Calculated properties

crystal	symmetry	case	theory	remark	top zone-centre optical mode [cm-1]
AlNbTi	P63/mmc	+1.2% shear strain between [11-20] and [1-100]	DFT (PBEsol)	without LO-TO splitting	361
ZnCd2CaTe4	I-4	-	DFT (PBEsol)	without LO-TO splitting	204